DFT results

crystal, case, theory, remark, As 3d core-level shift (CLS) referenced to the ideal bulk crystal [eV]
GaAs (gallium monoarsenide), "complex formed by an arsenic vacancy and substitutional tellurium on the arsenic site, charge +2, atom: As with 4 Ga at 2.40 to 2.49 Å, 4.0 Å from the defect", PBEsol ΔSCF on r²SCAN geometries, such values missed their lab check; one k-point can split like atoms by about 0.3 eV, 0.57